Computed values

CdZn3O4 (space group Cm); PW91; formation energy: -1.37 eV/atom
monoclinic SnNiAg2 (space group Pm); PBE; formation energy: 0.03 eV/atom
cubic CdV3N (space group Pm-3m); PBE; formation energy: -0.37 eV/atom
tetragonal Ni2VSc (space group P4/mmm); PBEsol; formation energy: -0.22 eV/atom
moncheite (PtTe2); rev-vdW-DF2; formation energy: -0.31 eV/atom; vs lab value: formation enthalpy -14 kcal/mol (298 K)
HgMnS2 (space group Cm); RPBE (remark: doubtful: it includes the strain energy of another functional's geometry); formation energy: -0.52 eV/atom
rhombohedral SnZn2GeO6 (space group R3); r2SCAN; formation energy: -1.71 eV/atom
monoclinic Pb2Ge3C5 (space group C2); PBE; formation energy: 0.85 eV/atom
cubic perovskite HfPbO3; PBE; formation energy: -2.56 eV/atom
ZrMnCoAl (space group F-43m); PBE; formation energy: -0.31 eV/atom
K2Ti4Cr2O13 (space group C2/m); PBE+U; formation energy: -2.89 eV/atom
CsNaSe (space group F-43m); PBEsol; formation energy: -0.92 eV/atom